HSE06 predicts that Sr3PbHf4Ge4O20 [P2, no. 3] has a calculated band gap with spin-orbit coupling of 5.01 eV.
HSE06 gives ordered Ba0.75Sr0.25ZrO3 [P4_2/nmc, no. 137] a calculated band gap with spin-orbit coupling of 4.84 eV.
r2SCAN+U gives Na6Cu3Ti2GeO12 [C2/m, no. 12] a calculated band gap with spin-orbit coupling of 1.75 eV.
HSE06 gives AgMgBeAlTe4 [I-4, no. 82] a calculated band gap with spin-orbit coupling of 2.61 eV and an energy above competing phases of 20 meV/atom.